Simulation summary

amorphous In-Ga oxide (In:Ga = 1:5), Ga atom (neighbours O at 1.81, 1.84, 1.85 and 1.86 Å; nearest metal Ga at 2.84 Å; 2.88 Å from the defect) at interstitial H (charge 0; as unbonded H; nearest metals Ga at 2.2 Å, Ga at 2.9 Å, Ga at 3.0 Å, Ga at 3.1 Å and Ga at 3.1 Å) by r2SCAN (remark: a learned potential made the glass; this method's Ga and In couplings were 30 to 70% too small in two measured radicals; the isotropic part lacks core polarization; this form is never the stable one in HSE06) -> Fermi contact term of the ⁶⁹Ga nucleus -17.5 MHz, principal ⁶⁹Ga hyperfine coupling constant of smallest magnitude -16.5 MHz, principal value of A(⁶⁹Ga) with the second-largest magnitude -17.9 MHz, largest-magnitude principal component of the gallium-69 hyperfine interaction -18.2 MHz
bare Au(111), ordered monolayer of the alkyne C10H18 (R-C≡CH → RCC* + ½ H2, R = octyl), 5.49 molecules per nm², 2 per cell by optB88-vdW on rev-vdW-DF2 geometries (remark: not checked against measurements; without the herringbone reconstruction) -> average reaction energy per adsorbate (uncoated surface and gas as reference, negative = favourable) -0.60 eV
the gas-phase dissociation GaOI → GaO + I by ωB97M-V//ωB97X-D3(BJ) (remark: not checked against measurements) -> dissociation energy at 0 K 2.37 eV
wurtzite GaN with B on 2.08% of the cation sites, stress-free, one quasi-random Ga47BN48 cell by LDA (remark: the same calculation in r2SCAN+rVV10 missed its lab check) -> ion-clamped dielectric constant perpendicular to c 5.64, ε_∞ parallel to c 5.82
amorphous InGaZnO₄ quenched at 270 K/ps, O atom (bonded to 4 Zn; 3.16 Å from the defect) at interstitial H (charge -1; as a hydroxyl; nearest metals Zn at 2.5 Å, Ga at 2.6 Å, Zn at 2.6 Å, Ga at 2.8 Å and In at 2.8 Å) by LAK on r2SCAN geometries (remark: such values missed their lab check; a learned potential made the glass; it may ionize in a larger cell; metals trap two of the electrons, and in HSE06 such forms are almost never as stable as charge +1) -> NQCC C_Q for ¹⁷O -2.43 MHz
monoclinic hafnium dioxide, substitutional carbon on the oxygen site, charge -1, spin 1/2, on the O site with 4 Hf at a mean 2.20 Å, about C1 symmetry, nucleus: O with 4 Hf at 2.13 to 2.27 Å, 2.66 Å from the atom with the most spin by r2SCAN on HSE06 geometries (remark: this charge is never the stable one; in a test radical the isotropic part was over 25% off the all-electron value) -> a_iso(¹⁷O) -8.90 MHz, anisotropic part b of the ¹⁷O hyperfine interaction (A∥ = a_iso + 2b) -4.50 MHz
In–Bi pair (neutral atoms, isolated), lowest state found, φ defined by V(r) = (Z_1Z_2e²/4πε_0r)φ(r) by scalar-relativistic r2SCAN (remark: not checked against measurements; lacks spin-orbit coupling, which matters here) -> screening function χ at an internuclear separation of 1.2 Å 0.00300, screening function χ at an internuclear separation of 1.3 Å 0.00210, screening function χ at an internuclear separation of 1.4 Å 0.00147, screening function χ at an internuclear separation of 1.5 Å 0.00103, screening function χ at an internuclear separation of 1.6 Å 0.000713, screening function χ at an internuclear separation of 1.8 Å 0.000330
gas-phase ion-pair formation e⁻ + PhOMe → C7H7O⁺ (SMILES [CH2]Oc1ccccc1) + H⁻ + e⁻, parent molecule: anisole by PBE0-D3(BJ)//ωB97X-D3(BJ) (remark: not checked against measurements) -> thermochemical onset at 0 K 10.37 eV
wurtzite-type AlN with strontium substituted on 8.33% and germanium on 8.33% of the cation sites, no applied stress, one SQS realization with cell contents Al₄₀Sr₄Ge₄N₄₈, uniformly poled (one domain) by PBEsol (remark: not checked against measurements) -> piezoelectric tensor element e33 1.39 C m⁻², piezoelectric tensor element e31 -0.47 C m⁻², piezoelectric tensor element e15 -0.42 C m⁻², e31,f -0.94 C m⁻²
amorphous oxide with a metal composition of In:Ga:Zn = 2:3:1, O atom (bonded to 1 In and 2 Ga; 3.50 Å from the defect) at an O vacancy holding one H (charge -1; as H on metal; the missing O was bonded to 2 In and 1 Ga; nearest metals Ga at 1.8 Å, In at 2.2 Å, In at 2.2 Å, Ga at 3.4 Å and In at 3.5 Å) by LAK on r2SCAN geometries (remark: such values missed their lab check; a learned potential made the glass; it may ionize in a larger cell; metals trap two of the electrons, and in HSE06 such forms are almost never as stable as charge +1; includes a lasting rearrangement of the glass) -> NQCC C_Q for ¹⁷O 5.37 MHz
gas-phase reaction Sn(NEt2)4 → Sn(NHEt)(NEt2)3 + C2H4 by ωB97M(2)//PBE0-D3(BJ) (remark: not checked against measurements) -> ΔH_rxn at 298 K 74.8 kJ mol⁻¹
amorphous HfO₂/amorphous Al₂O₃ heterostructure, O atom (bonded to 2 Hf at 2.01 to 2.12 Å and 1 Al at 2.04 Å; 2.3 Å from the defect's centre; 1.0 Å into the amorphous HfO2 from the interface) at an O vacancy (charge 0; 1.0 Å into the amorphous Al2O3 from the interface) in a stack by HSE06 ΔSCF (remark: atoms' shifts narrowly missed their lab check; one small model of the interface) -> O 1s binding energy shift relative to the average inside the defect-free amorphous HfO₂ -0.09 eV